## gas-phase reaction [Hf(iPr)4]2 → 2 Hf(iPr)4
PBE0-D3(BJ) results
remark: not checked against measurements; the dimer is a loose pair
dissociation enthalpy at 298 K: 31.6 kJ/mol
reaction entropy at 298 K and 1 bar: 210 J/(mol K)

## free pair of neutral gallium and tellurium atoms, lowest state found, E(AB) − E(A) − E(B)
scalar-relativistic CCSD(T) results
remark: not checked against measurements
interaction energy (0.8 Å apart): 470.6 eV
interaction energy (0.9 Å apart): 285.9 eV
interaction energy (1 Å apart): 175.2 eV
interaction energy (1.1 Å apart): 109.6 eV
interaction energy (1.2 Å apart): 69.80 eV
interaction energy (1.3 Å apart): 44.92 eV

## short-circuited Mo(110)/Hf0.5Zr0.5O2(001)/Mo(110) capacitor with a polar Pca2_1 film, 8 cation planes thick, ordered alloy, bcc Mo strained to fit the film, abrupt single-domain model, polarization counted from cubic fluorite, with 1/2 O added for each outermost cation at its top interface, at the top electrode
PBEsol with a finer k-mesh on r2SCAN+rVV10 geometries results
remark: the same calculation in r2SCAN+rVV10 missed its lab check; includes any change in the interface's bonding
change in the electron barrier on polarization switching (pointing away from the electrode minus toward it): -0.10 eV

## bare Ru(0001), intact adsorbed HfCp(NMe2)3, coverage 0.99 per nm²
r2SCAN on r2SCAN+rVV10 geometries results
work function with the adsorbate: 3.04 eV

## α-cristobalite SiO2(101) surface with 4.9 single silanol groups per nm², band of the rock of CH2 bonded to two C (mixed with the rock of CH3 bonded to C; one mode per cell) at the reacting site after the step O-H* + Ru(EtCp)(dmpd) → O-Ru(EtCp)* + Hdmpd (dmpd = 2,4-dimethylpentadienyl), cell area 1.6 nm²
DFT (PBEsol) results
remark: not checked against measurements; the product may have lower forms; rough, from few k-points
infrared intensity (per cell, summed over both in-plane directions): 13 km/mol

## Co at the coincidence interface of Ru(0001) with Ta-terminated WC-type TaN(0001), most stable site, one solute atom per 1.01 nm², matched at 16:13 surface cells, rotated by 13.9°, TaN strained by 2.2% and 2.2%
r2SCAN meta-GGA results
remark: an idealized interface, with no sites tried inside the TaN
shortest Co-Ta distance from the solute: 2.47 Å
shortest Co-Ru distance from the solute: 2.48 Å
Bader charge of the Co solute: -0.06 e
Hirshfeld magnetic moment of the Co solute: 1.36 μB
Voronoi volume of the Co solute: 13.2 Å³

## amorphous InGaZnO4, O atom (bonded to 2 In and 1 Ga; 3.06 Å from the defect) at an O vacancy holding two H (charge +2; as one H on metal and a hydroxyl; the missing O was bonded to 2 In, 1 Ga and 1 Zn; nearest metals In at 2.0 Å, Zn at 2.1 Å, Ga at 2.3 Å, In at 2.8 Å and Zn at 3.2 Å)
r2SCAN meta-GGA results
remark: not checked against measurements; a learned potential made the glass; without the cell's charged background, about 0.2 eV higher per unit of positive charge; with the core hole its sign may differ
initial-state O 1s binding-energy shift (relative to its element's mean in the defect-free film): 0.14 eV
initial-state O 1s binding-energy shift (relative to the same atom without the defect): 0.13 eV

## amorphous TiO2 with 4.1 OH per nm², reaction C5H7O2* + H2 → Hacac + H* at a full inhibitor layer of acetylacetone (enol) (bound by Hacac + OH* → C5H7O2* + H2O; 2.0 per nm²), 1.46 nm² cell
rev-vdW-DF2//r2SCAN+rVV10 results
remark: r2SCAN+rVV10 missed its lab check on layers' densities and losses; one patch of a glass that a learned potential made
activation barrier (from the adsorbed state): 1.56 eV
transition-state energy (relative to the separated reactants): 1.44 eV
reaction energy (from the separated reactants to the adsorbed products): 1.43 eV
reaction energy (from the separated reactants to the separated products): 2.09 eV
desorption energy of the gaseous product: 0.65 eV

## single K atom on unsupported 1H-phase TaS2 monolayer with one Ta atom removed
rev-vdW-DF2 results
remark: not checked against measurements
barrier to pass through the sheet from where it lands: 2.05 eV
barrier to pass through the sheet from its deepest site: 2.23 eV

## ordinary bond between two As atoms in the near-interface region of Al2O3 on (001)-oriented, As-terminated In0.5Ga0.5As, 1.2 Å into the In0.5Ga0.5As from interface 1, the upper As-terminated (001) face of In0.5Ga0.5As against Al2O3, total charge 0, reaction: among the atoms of As-As + H2, a step that breaks As-As and H-H and forms As-H and As-H
r2SCAN+rVV10 results
remark: one path at one site in one model; a more direct path may be much lower; not checked against measurements
energy of the transition state relative to the neutral site alone and H2 in the gas: 1.08 eV

## EtSH adsorbed on Si0.5Ge0.5(100)-(2×1), with one H on each dimer atom, non-dissociative adsorption, θ = 0.82 nm⁻²
RPBE-D3//r2SCAN+rVV10 results
remark: not checked against measurements; one random arrangement of the alloy
adsorption energy (negative if bound): -0.27 eV

## tungstenite (WS2) [P6_3/mmc], nitrogen-for-sulfur substitution adjacent to a hydrogen interstitial, 2H polytype, at the measured lattice, charge 0, atom: N with 1 H at 1.02 Å and 3 W at 2.10 Å, part of the defect
r2SCAN meta-GGA results
Bader charge of N (ground state): -1.36 e

## SiGe (F-43m) with C on 3.12% of the Si sites (7.3×10²⁰ cm⁻³), ordered alloy, periodic array of neutral dopants, at the undoped r2SCAN lattice, no spin-orbit coupling
TASK on r2SCAN geometries results
remark: not checked against measurements
band velocity relative to the undoped band's (corrected for the array's band folding, conduction band, at the level that one electron per dopant would reach): 0.85
spectral weight kept by the unfolded band (conduction band, at the level that one electron per dopant would reach): 66 %
share of the band on C (conduction band, at the level that one electron per dopant would reach): 6.1 %
share of the band on the replaced atom before doping (conduction band, at the level that one electron per dopant would reach): 1.5 %

## cubic AuAl2 [Fm-3m], one O atom captured by the Au monovacancy, oxygen with 3 Al in its first coordination shell
r2SCAN meta-GGA results
remark: rough, from a coarse k-mesh
relaxation volume: -5.3 Å³

## cubic MgO [Fm-3m], germanium-for-magnesium substitution, charge state +2, free-carrier scattering neglected
PBEsol (partly with r2SCAN force constants) + T-matrix and Boltzmann transport results
remark: the same calculation in r2SCAN missed its lab check on dopants that give free carriers; the defect's scattering is probably a little low
threshold defect concentration (lowering the lattice thermal conductivity at 300 K by 10%): 3.4e+19 cm⁻³
threshold defect concentration (lowering the lattice thermal conductivity at 300 K by 50%): 5.2e+20 cm⁻³

## orthorhombic LuCoC2 [Amm2], cell setting with a < b < c
PBEsol + Boltzmann transport with electron-phonon scattering results
remark: the same calculation in r2SCAN missed its lab check on Hall coefficients for a constant mean free path; so anisotropic that a polycrystal's value can lie far from the mean
ordinary weak-field Hall coefficient at 295 K (negative if electron-like) (field along a): 6.11 ×10⁻¹⁰ m³/C
ordinary weak-field Hall coefficient at 295 K (negative if electron-like) (field along b): 0.509 ×10⁻¹⁰ m³/C
ordinary weak-field Hall coefficient at 295 K (negative if electron-like) (field along c): -3.65 ×10⁻¹⁰ m³/C
ordinary weak-field Hall coefficient at 295 K (negative if electron-like) (averaged over directions): 0.989 ×10⁻¹⁰ m³/C
phonon-limited Hall mobility at 295 K (from the means over directions): 2.9 cm²/(V s)